DFT results

(101)-oriented α-cristobalite SiO2 with a single-silanol surface concentration of 4.9 × 10¹⁴ cm⁻², surface O atom (bonded to Si, and to Zr of the adsorbate; 0.3 Å below the adsorbate-free surface's top heavy atom) beside the adsorbed product of the step O-Zr(C5H5)(NMe2)2* + H → O-Zr(C5H5)(NMe2)* + HNMe2 (earlier: ZrCp(NMe2)3 binds at O-H and loses NMe2 as HNMe2), adsorbate coverage of 0.61 per nm²; r²SCAN+rVV10 (remark: the product may have lower forms); bond distance R(O–Si): 1.60 Å; oxygen–zirconium bond distance to the adsorbate: 2.01 Å